First-principles data

Within hybrid DFT (HSE06), interstitial O near the Al₂SiO₅/GaN(0001) interface (1.3 Å into the amorphous Al2SiO5 from interface 2, the N face, (000-1), of GaN against Al2SiO5, bonded to 2 Al + 1 Si at charge +2, bonded to 3 Al at charge -2) (remark: one site in one model; a metastable level; includes a wider rearrangement of the stack; its depth differs with its charge; this method missed its lab check) is found to have a -1/-2 trap level above the GaN valence band edge of 0.69 eV, an E_C − E_t (-1/-2, GaN) of 2.52 eV, a -1/-2 trap level above the valence band edge of amorphous Al₂SiO₅ of 1.62 eV and an energy from the -1/-2 transition level up to the amorphous Al₂SiO₅ CBM of 4.10 eV.

Within TASK, oxygen vacancy near the interface of (11̄00)-oriented GaN with SiO₂ (1.5 Å into the amorphous SiO2 from interface 1, at a site bonded to 2 Si) (remark: one site in one model; the defect moves or rebonds away from this site; the same calculation in HSE06 missed its lab check) is found to have a +2/0 trap level above the GaN valence band edge of 2.11 eV.

N_O near the Al₂O₃/GaN(0001) interface (2.7 Å into the amorphous Al2O3 from interface 1, the Ga face, (0001), of GaN against Al2O3, at a site bonded to 3 Al) was studied in hybrid DFT (HSE06) (remark: one site in one model; the glass itself may hold the carrier; includes a wider rearrangement of the stack; not converged with the cell's size; this method missed its lab check), where its +1/0 trap level above the GaN valence band edge equals 0.27 eV, its E_C − E_t (+1/0, GaN) equals 2.94 eV, its +1/0 trap level above the valence band edge of amorphous Al₂O₃ equals 0.98 eV and its energy from the +1/0 transition level up to the amorphous Al₂O₃ CBM equals 4.46 eV.

a N_3≡Si configuration, Si substituting for the dangling-bond Ga, near the interface of Si₃N₄ on the polar GaN faces (0.6 Å into the GaN from interface 1, the Ga face, (0001), of GaN against Si3N4) was studied in TASK (remark: one site in one model; the same calculation in HSE06 missed its lab check), where its +2/+1 trap level above the GaN valence band edge equals 1.27 eV and its +1/0 trap level above the GaN valence band edge equals 2.06 eV.